MgCl2 [P42/mnm] (-1% biaxial strain in the (001) plane) was studied in PBE, where its CBM effective mass equals 0.37 mₑ.
Within PBE+D3(BJ), hexagonal K6AuCuO2 [P-6m2] is found to have a CBM effective mass of 0.68 mₑ.
Within PBE, monoclinic Pb3ZrTi2O9 [Pm] (+2.4% biaxial strain in the (001) plane) (remark: doubtful) is found to have a CBM effective mass of 1.04 mₑ.
brizziite (sodium antimonate) (+1% biaxial strain in the (0001) plane, other dimensions held) was studied in PBEsol, where its CBM effective mass equals 0.38 mₑ.
tetragonal Sr3Ti2SnO9 [P4/mmm] (+1.5% biaxial strain in the (001) plane) was studied in PBE, where its CBM effective mass equals 0.67 mₑ.
Within PBE, tetragonal CaPbZr2O6 [I-42m] (on the lattice of SrPbZr2O6) (remark: doubtful) is found to have a CBM effective mass of 0.49 mₑ.
Within PBE, Cu2GaBiSe4 [I-4] (remark: doubtful) is found to have a CBM effective mass of 0.33 mₑ.
Within r²SCAN, tetragonal Ba2ZrTiO6 [P4/mmm] (at 16 GPa) is found to have a CBM effective mass of 0.60 mₑ.
cubic InGe2TaO6 [Fm-3m] was studied in LDA, where its CBM effective mass equals 0.29 mₑ.
Within LDA, BN [F-43m] is found to have a CBM effective mass of 0.38 mₑ.
AlN [P63/mmc] (at 1.5 GPa) was studied in LDA (VWN), where its CBM effective mass equals 0.28 mₑ.
Within SCAN, trigonal BaNbAsO6 [P312] is found to have a CBM effective mass of 0.73 mₑ.
Within PBEsol, Mg5ZnTe6 [P31m] (on the lattice of ZnCd5Te6) is found to have a CBM effective mass of 0.16 mₑ.
rhombohedral BaNi2As2O8 [R-3] (on the lattice of BaNi2P2O8) was studied in PBEsol (remark: doubtful), where its CBM effective mass equals 4.78 mₑ.
Experiment gives SiO2 (amorphous) an electron mass of 0.5 m_e (film, tunnelling effective mass, thermally grown thin oxide, Fowler-Nordheim tunnelling). Within SCAN, SiO2 [Pna21] (-1.5% biaxial strain in the (001) plane) is found to have a CBM effective mass of 0.53 mₑ.
Within PBEsol, monoclinic ScInSi2O7 [C2] is found to have a CBM effective mass of 0.51 mₑ.